| compound | case | theory | remark | result |
|---|---|---|---|---|
| organosilicate glass (SiCOH) with CH3/Si = 1/3 (Si30C10O55H30 model) | reaction Si-O + NH3 → Si-NH2 + H-O of one molecule with one Si-O bond, single representative site in the absence of the molecule, bond length 1.61 Å, bond angle 132° at O, nearest neighbors 4 O for the attacked Si and 2 Si for the leaving O | r2SCAN+rVV10 | the glass is a bond-switching model | Bader charge of the attacked Si 3.27 e; Bader charge of the leaving O -1.63 e |
| a-SiOCN (11 at.% H, Si40O40N18C10H14 supercell) | reaction Si-C + H2O → Si-OH + H-C of one molecule with one Si-C bond, unreacted molecule beside one 1.98 Å bond chosen for a low-energy saddle point, where the attacked Si has 3 O and 1 C neighbours and the leaving C has 2 H and 2 Si, its other bonds lying at 101°, 102° and 140° to this one | r2SCAN+rVV10 | the glass is a bond-switching model | Bader charge of the attacked Si 3.13 e; Bader charge of the leaving C -1.27 e; Bader charge of the molecule's O -1.41 e; Bader charge of the transferred H 0.66 e |
| amorphous SiO2 with one OH group to six Si (modelled as Si36O75H6) | reaction Si-OH + HCl → Si-Cl + H2O of one molecule with one Si-OH bond, at one 1.62 Å bond picked for a low product, with the attacked Si bonded to 4 O, and the leaving O to 1 H and 1 Si at an angle of 124° to the bond, at the transition state | r2SCAN+rVV10 | the glass is a bond-switching model | Bader charge of the attacked Si 3.22 e; Bader charge of the leaving O -1.41 e; Bader charge of the molecule's Cl -0.72 e; Bader charge of the transferred H 0.67 e |
| hydrogenated amorphous silicon carbonitride (SiCN:H) with 39% H (modelled as Si36N22C28H54) | reaction Si-H + HF → Si-F + H2 of one molecule with one Si-H bond, at one 1.49 Å bond picked for a low transition state, with the attacked Si bonded to 1 H, 2 N and 1 C, and the leaving H to 1 Si, with the molecule beside it, before it reacts | r2SCAN+rVV10 | the glass is a bond-switching model | Bader charge of the attacked Si 2.90 e; Bader charge of the leaving H -0.69 e; Bader charge of the molecule's F -0.77 e; Bader charge of the transferred H 0.70 e |
| OSG network (SiCOH) of composition Si22C22O33H66 with as many CH3 groups as silicon atoms | reaction Si-CH3 + HF → Si-F + CH4 of one molecule with one Si-CH3 bond, product of attack on Si bonded to 2 O and 2 C, at one 1.86 Å bond chosen for a low-energy TS, the leaving C linked to 3 H and 1 Si with angles of 110°, 111° and 112° to that bond | r2SCAN+rVV10 | the glass is a bond-switching model | Bader charge of the attacked Si 3.16 e; Bader charge of the molecule's F -0.86 e |
| SiOₓ (amorphous, x = 1.75, cell formula Si40O70) | reaction Si-Si + HF → Si-F + H-Si of one molecule with one Si-Si bond, at one 2.32 Å bond picked as typical, with the attacked Si bonded to 3 O and 1 Si, and the leaving Si to 3 O and 1 Si at angles of 104°, 114° and 115° to the bond, in the product | r2SCAN+rVV10 | the glass is a bond-switching model | Bader charge of the attacked Si 3.27 e; Bader charge of the leaving Si 3.12 e; Bader charge of the molecule's F -0.85 e; Bader charge of the transferred H -0.68 e |
| organosilicate glass (SiCOH) with two methyl groups to three Si (modelled as Si27C18O45H54) | reaction Si-CH3 + NH3 → Si-NH2 + CH4 of one molecule with one Si-CH3 bond, at one 1.83 Å bond picked for a low transition state, with the attacked Si bonded to 3 O and 1 C, and the leaving C to 3 H and 1 Si at angles of 110°, 110° and 112° to the bond, before the molecule comes | r2SCAN+rVV10 | the glass is a bond-switching model | Bader charge of the attacked Si 3.15 e; Bader charge of the leaving C -0.79 e |
| amorphous SiC:H with a hydrogen content of 42 at.% (simulation cell Si40C44H60) | reaction Si-CH3 + HF → Si-F + CH4 of one molecule with one Si-CH3 bond, at one 1.86 Å bond picked as typical, with the attacked Si bonded to 4 C, and the leaving C to 3 H and 1 Si at angles of 107°, 113° and 114° to the bond, at the transition state | r2SCAN+rVV10 | the glass is a bond-switching model; other bonds change too | Bader charge of the attacked Si 2.59 e; Bader charge of the leaving C -0.29 e; Bader charge of the molecule's F -0.86 e; Bader charge of the transferred H 0.05 e |
| hydrogenated silicon nitride glass (SiN:H, H atomic fraction 20%) represented by Si44N62H26 | reaction Si-H + NH3 → Si-NH2 + H2 of one molecule with one Si-H bond, at one 1.48 Å bond picked for a low transition state, with the attacked Si bonded to H at 1.48, N at 1.72, N at 1.73 and N at 1.75 Å, and the leaving H to 1 Si, with the molecule beside it, before it reacts | r2SCAN+rVV10 | the glass is a bond-switching model | Bader charge of the attacked Si 3.01 e; Bader charge of the leaving H -0.68 e; Bader charge of the molecule's N -1.40 e; Bader charge of the transferred H 0.44 e |
| fluorinated silicate glass (SiOF) containing 7 at.% F (Si36F8O68 cell) | reaction Si-F + NH3 → Si-NH2 + HF of one molecule with one Si-F bond, at one 1.58 Å bond picked for a low product, with the attacked Si bonded to 1 F and 3 O, and the leaving F to 1 Si, before the molecule comes | r2SCAN+rVV10 | the glass is a bond-switching model | Bader charge of the attacked Si 3.28 e; Bader charge of the leaving F -0.84 e |
| a-Si2N2O | reaction Si-O + H2O → Si-OH + H-O of one molecule with one Si-O bond, TS, one site selected for a low TS, site geometry: d(Si–O) = 1.63 Å, ∠Si–O–Si = 122°, neighbors: 3 O + 1 N (attacked Si), 2 Si (leaving O) | r2SCAN+rVV10 | a learned potential made the glass; the attacked bond doesn't fully break | Bader charge of the attacked Si 3.21 e; Bader charge of the leaving O -1.56 e; Bader charge of the molecule's O -1.40 e; Bader charge of the transferred H 0.65 e |
| SiOₓ (amorphous, x = 1.5, cell formula Si44O66) | reaction Si-Si + NH3 → Si-NH2 + H-Si of one molecule with one Si-Si bond, at one 2.33 Å bond picked as typical, with the attacked Si bonded to 3 O and 1 Si, and the leaving Si to 1 O and 3 Si at angles of 104°, 108° and 114° to the bond, at the transition state | r2SCAN+rVV10 | the glass is a bond-switching model; other bonds change too; the highest of 2 saddles | Bader charge of the attacked Si 2.97 e; Bader charge of the leaving Si 0.94 e; Bader charge of the molecule's N -1.43 e; Bader charge of the transferred H -0.64 e |
| phosphosilicate glass with one P to eight Si (modelled as Si32P4O74) | reaction Si-O + H2O → Si-OH + H-O of one molecule with one Si-O bond, at one 1.6 Å bond picked as typical, with the attacked Si bonded to 4 O, and the leaving O to 2 Si at an angle of 161° to the bond, with the molecule beside it, before it reacts | r2SCAN+rVV10 | the glass is a bond-switching model | Bader charge of the attacked Si 3.28 e; Bader charge of the leaving O -1.63 e; Bader charge of the molecule's O -1.25 e; Bader charge of the transferred H 0.62 e |
| silicon-rich hydrogenated amorphous silicon nitride (SiN:H) with 13% H (modelled as Si52N56H16) | reaction Si-H + HF → Si-F + H2 of one molecule with one Si-H bond, at one 1.49 Å bond picked for a low product, with the attacked Si bonded to 1 H and 3 N, and the leaving H to 1 Si, with the molecule beside it, before it reacts | r2SCAN+rVV10 | the glass is a bond-switching model | Bader charge of the attacked Si 2.99 e; Bader charge of the leaving H -0.66 e; Bader charge of the molecule's F -0.80 e; Bader charge of the transferred H 0.69 e |
| a-CaMgSi2O6 | reaction Si-O + H2O → Si-OH + H-O of one molecule with one Si-O bond, at one 1.62 Å bond picked as typical, with the attacked Si bonded to 4 O, and the leaving O to 1 Si and 2 Ca at angles of 94° and 108° to the bond, at the transition state | r2SCAN+rVV10 | a learned potential made the glass; other bonds change too; the highest of 2 saddles; a higher saddle may lie on the way | Bader charge of the attacked Si 3.20 e; Bader charge of the leaving O -1.52 e; Bader charge of the molecule's O -1.32 e; Bader charge of the transferred H 0.64 e |
| amorphous silicon oxycarbide with 9% C and no H (modelled as Si42C10O64) | reaction Si-O + NH3 → Si-NH2 + H-O of one molecule with one Si-O bond, at one 1.66 Å bond picked as typical, with the attacked Si bonded to 3 O and 1 C, and the leaving O to 2 Si at an angle of 129° to the bond, in the product | r2SCAN+rVV10 | the glass is a bond-switching model | Bader charge of the attacked Si 3.13 e; Bader charge of the leaving O -1.52 e; Bader charge of the molecule's N -1.66 e; Bader charge of the transferred H 0.66 e |
| organosilicate glass (SiCOH) with CH2 as a quarter of its bridges (modelled as Si32C16O48H32) | reaction Si-O + NH3 → Si-NH2 + H-O of one molecule with one Si-O bond, at one 1.64 Å bond picked as typical, with the attacked Si bonded to 2 O and 2 C, and the leaving O to 2 Si at an angle of 131° to the bond, at the transition state | r2SCAN+rVV10 | the glass is a bond-switching model | Bader charge of the attacked Si 3.00 e; Bader charge of the leaving O -1.48 e; Bader charge of the molecule's N -1.53 e; Bader charge of the transferred H 0.66 e |
| BPSG oxide with atomic ratios B/Si = 3/14 and P/Si = 2/14 (simulation cell Si28B6P4O75) | reaction Si-O + NH3 → Si-NH2 + H-O of one molecule with one Si-O bond, pre-reaction complex at a representative 1.61 Å Si–O bond, attacked Si coordinated by 4 O, leaving O by 2 Si at 150° to that bond | r2SCAN+rVV10 | the glass is a bond-switching model; other bonds change too | Bader charge of the attacked Si 3.27 e; Bader charge of the leaving O -1.63 e; Bader charge of the molecule's N -1.37 e; Bader charge of the transferred H 0.48 e |
| amorphous SiO2 | reaction Si-O + HF → Si-F + H-O of one molecule with one Si-O bond, at one 1.62 Å bond picked for a low transition state, with the attacked Si bonded to 4 O, and the leaving O to 2 Si at an angle of 128° to the bond, before the molecule comes | r2SCAN+rVV10 | a learned potential made the glass | Bader charge of the attacked Si 3.26 e; Bader charge of the leaving O -1.62 e |